DFT results

Hg4GeS6 (space group Cc, No. 9); r2SCAN+rVV10; mean net atomic charge of Hg from Bader analysis 0.62 e; mean net atomic charge of Ge from Bader analysis 1.44 e; mean net atomic charge of S from Bader analysis -0.65 e
MgScVO4 (space group C2/m, No. 12); HSE06; calculated smallest direct gap 3.12 eV
CeSc(BO3)2 (space group R-3, No. 148); r2SCAN+U; formation energy from the elements -3.4 eV/atom
Rb2Sr(TeO3)2 (space group R-3m, No. 166); r2SCAN; shortest Te–O bond length 1.86 angstrom; shortest Sr–O bond length 2.52 angstrom; shortest Rb–O bond length 2.93 angstrom
MnNi2ZnN (space group P4/mmm, No. 123); r2SCAN; 2p-projected electron count per N site in the occupied bands 4.4; centroid of the occupied N 2p PDOS (E_F = 0) -6.55 eV
Ti5Mn4Ga (space group P4/mmm, No. 123); r2SCAN; unscreened Drude plasma frequency ħω_p 3.53 eV; smallest principal value of unscreened ħω_p 2.13 eV; lowest plasmon energy 16.17 eV; solar absorptance of an opaque sample 44 %; visible transmittance T_vis at a film thickness of 10 nm 18 %; width of the photon-energy range with hyperbolic dispersion 0.00 eV
Zr8C4O3 (space group C2/m, No. 12); r2SCAN; cell volume per atom 13 Å³/atom
Au2CuIn (space group I-4m2); r2SCAN; calculated electronic band gap 0.0 eV
Y2NiSi (space group P21/m, No. 11); r2SCAN; cell volume per atom 21 Å³/atom
HfZn2 (space group P-62m, No. 189); r2SCAN; ε″ (interband, 3 eV) 17; ε″ (interband, 5 eV) 9.5
C36H30Cl4O2P2Ti (space group P-1, No. 2); r2SCAN+rVV10; ΔE_hull 142 meV atom⁻¹; E_coh 5.15 eV/atom; theoretical density 1.49 g/cc
Ba2Pd2Al3 (space group C2/m, No. 12); r2SCAN; unscreened plasma frequency 3.60 eV; root-mean-square Fermi velocity 4.61 ×10⁵ m/s; interconnect figure of merit ρλ 19.4 ×10⁻¹⁶ Ω m²; lowest plasma frequency ω_p 2.61 eV; maximum plasma frequency 4.62 eV; product of bulk resistivity and mean free path (ρ_0λ) along the optimal axis 13.4 ×10⁻¹⁶ Ω m²
BaMg2AgZn (space group I4mm); r2SCAN; R(450 nm) 74 %; R(550 nm) 69 %; R(633 nm) 63 %; R(650 nm) 65 %
Ba2AlMoO6 (space group I4/mmm, No. 139); r2SCAN+U; magnitude of the Al quadrupole coupling constant 4.66 MHz; frequency of the uppermost Al NQR line 1.40 MHz; principal EFG component V_zz at the Mo site 4.46 ×10²¹ V/m²; EFG asymmetry parameter η at the Mo site 0.00; magnitude of the Mo quadrupole coupling constant 2.37 MHz; frequency of the uppermost Mo NQR line 0.712 MHz
K2BaCr2O8 (space group R-3m); r2SCAN shifted to the HSE06 gap; RI (long-wavelength limit) 1.94; high-frequency dielectric constant 3.76; refractive index at a wavelength of 589 nm 2.00; static electronic birefringence 0.013; birefringence Δn at 589 nm 0.016; Abbe's number 21
Rb4CdBr6 (space group R-3c, No. 167); r2SCAN+rVV10; bulk modulus B_0 17 GPa
AuIn3Sn (space group C2/m, No. 12); r2SCAN; density of states at the Fermi level 0.42 per eV per atom
RuAsSe (space group P21, No. 4); r2SCAN; stiffness coefficient c11 281 GPa; stiffness coefficient c12 68.4 GPa; stiffness coefficient c13 74.4 GPa; stiffness coefficient c22 341 GPa; stiffness coefficient c23 64.9 GPa; stiffness coefficient c33 289 GPa
La2SnO (space group P4/nmm); HSE06; calculated SOC-corrected band gap 0.00 eV
NiInSn (space group F-43m, No. 216); r2SCAN; formation energy from the elements -0.2 eV/atom
Hf3CoGa3 (space group C2/m, No. 12); r2SCAN; Fermi-level DOS including spin-orbit effects 0.55 per eV per atom
ScNiRuIn (space group F-43m, No. 216); r2SCAN; cell volume per atom 16 Å³/atom
HfTi2Mo (space group P4/mmm, No. 123); r2SCAN; ε″ (interband, 3 eV) 17; ε″ (interband, 5 eV) 11
CrRh2O6 (space group P42/mnm, No. 136); r2SCAN; density of states at the Fermi level 0.24 per eV per atom